Calculated properties

| Formula | Symmetry | System | Functional | Result |
|---|---|---|---|---|
| TiV2C3 | P-3m1 | - | anisotropic Eliashberg theory in PBEsol | superconducting temperature by anisotropic Eliashberg theory 9.9 K |
| KCaCdAlS<sub>4</sub> | Pc | (110)-oriented surface | r2SCAN | surface energy 0.40 J/m² |
| K2NaGaH2F4 | I4/mmm | - | the Bethe-Salpeter equation (on r2SCAN's bands) | binding energy of the lowest singlet exciton by the Bethe-Salpeter equation 1.532 eV; height of the first bright exciton above the lowest singlet 225 meV; separation of the lowest singlet from the first that isn't dark 225 meV; total oscillator strength of the first bright exciton 4.57 per nm³; best-polarised oscillator strength of the first bright exciton 13.7 per nm³; height of the lowest singlet exciton above the lowest triplet 1103.4 meV |
| Ba<sub>2</sub>MoO<sub>4</sub> | I4/mmm | - | r2SCAN, for the best-conducting or the mean polarisation | photon energy at which transitions between bands give an ε2 of 1 for the best-conducting or the mean polarisation 1.23 eV; energy of the lowest plasmon for the best-conducting or the mean polarisation 0.95 eV |